Simulation summary

Crystal & Space group & System & Theory & Remark & Result \\
\hline
MgTa$_2$O$_6$ & Pbcn, no. 60 & for T = 300 K & DFT (r2SCAN) & - & heat-carrier mean free path (median) 56 nm; median phonon group velocity (heat-carrying modes) 2.7 km s⁻¹; median lifetime of heat-carrying phonons 18 ps \\
RbNdTe2 & R-3m & electron carriers & hybrid DFT (HSE06) & - & S (600 K, doping 1e+18 cm⁻³) -617 uV/K; S (600 K, doping 1e+19 cm⁻³) -420 uV/K; S (600 K, doping 1e+20 cm⁻³) -229 uV/K; S (600 K, doping 1e+21 cm⁻³) -82 uV/K \\
AgMgPO4 & I-4 & - & DFT (r2SCAN) & - & single-crystal elastic constant C16 0.8 GPa \\
SrMg3(P2O7)2 & P21/c & - & DFT (r2SCAN) & - & heat capacity per unit mass at constant volume and 298 K 0.695 J/g·K \\
V$_2$O$_3$F & Cmcm, no. 63 & for T = 600 K & r2SCAN+U & - & wavenumber below which vibrational modes carry 50% of the heat current 107 1/cm; wavenumber below which vibrational modes carry 90% of the heat current 311 1/cm \\
Ba$_2$(O$_2$)F$_2$ & C2/m, no. 12 & - & DFT (r2SCAN) & - & average phonon frequency of the Ba atoms 108 1/cm; average phonon frequency of the O atoms 324 1/cm; average phonon frequency of the F atoms 208 1/cm \\
Sr3LaNb3O12 & R3 & - & DFT (r2SCAN) & - & rms vibrational amplitude of strontium in the c direction at 298 K 0.098 Å; r.m.s. amplitude of thermal vibration of Sr transverse to the c-axis at T = 298 K 0.089 Å; rms vibrational amplitude of lanthanum in the c direction at 298 K 0.085 Å; r.m.s. amplitude of thermal vibration of La transverse to the c-axis at T = 298 K 0.077 Å; rms vibrational amplitude of niobium in the c direction at 298 K 0.062 Å; r.m.s. amplitude of thermal vibration of Nb transverse to the c-axis at T = 298 K 0.063 Å \\
Mg$_3$BN$_3$ & P4/mmm, no. 123 & for T = 600 K & DFT (r2SCAN) & - & lattice thermal conductivity 7.3 W/mK; κ$_{lat}$ without phonon-isotope scattering 7.4 W/mK; κ$_{ph}$ with boundary scattering for 100 nm grains 6.0 W/mK; lattice component of thermal diffusivity 2.1 mm²/s; heat capacity at constant volume (C$_v$) 3.43 MJ/(m³ K); mode-heat-capacity-weighted average anharmonic linewidth as a percentage of frequency 4.8 \\
CaC4O4 & I41/amd & - & DFT (r2SCAN) & - & electron Fröhlich coupling constant 6.02; Fröhlich coupling constant α for holes 8.14; effective LO phonon energy ħω_LO 45 meV \\
In$_2$V$_2$O$_7$ & Cm, no. 8 & - & r2SCAN+U & without LO-TO splitting & highest Γ-point phonon frequency 791 1/cm \\
Nb$_4$Co$_5$As$_5$ & I$\bar{4}$, no. 82 & - & DFT (r2SCAN) & - & high-frequency dielectric constant 19.0; ε$_{ion}$ 8.61; refr. index 4.36; birefringence magnitude 0.019; optical reflectivity at photon energies below E$_g$ 0.393; optical polarizability 45.4 Å³ per formula unit \\
CuInSe2 & P-4m2 & at 300 K & r2SCAN+rVV10 & - & cubic force at classical thermal amplitudes (% of harmonic) 22; percentage contribution of four-phonon processes to the scattering of heat-carrying phonons 22; percent of lattice heat conduction due to interband phonon tunneling 1 \\
Ba$_2$YAuO$_6$ & Fm$\bar{3}$m, no. 225 & for T = 600 K & DFT (r2SCAN) & - & heat-carrier mean free path (median) 3.9 nm; median phonon group velocity (heat-carrying modes) 2.8 km s⁻¹; median lifetime of heat-carrying phonons 1.8 ps \\
Sr$_3$CrSn$_2$O$_9$ & C2/m, no. 12 & - & hybrid DFT (HSE06) & - & high-frequency dielectric constant 4.36; refr. index 2.09; birefringence magnitude 0.097; optical reflectivity at photon energies below E$_g$ 0.124; optical polarizability 23.9 Å³ per formula unit \\
Sr$_4$BiO$_7$ & P2$_1$, no. 4 & - & r2SCAN and HSE06 & - & single-crystal elastic constant C46 8.5 GPa \\
BaErCuS$_3$ & Cmcm, no. 63 & holes & hybrid DFT (HSE06) & - & S (300 K, doping 1e+18 cm⁻³) 494 uV/K; S (300 K, doping 1e+19 cm⁻³) 302 uV/K; S (300 K, doping 1e+20 cm⁻³) 153 uV/K; S (300 K, doping 1e+21 cm⁻³) 59 uV/K \\